First-principles data

Σ11(113) grain boundary in Cu with Cl in hole 1 and its tight atom taken out, in a 2-fold cell by PET-MAD (a learned potential) -> ΔE_seg per defect -0.601 eV, grain boundary excess energy 0.336 J m⁻², excess volume 1.03 Å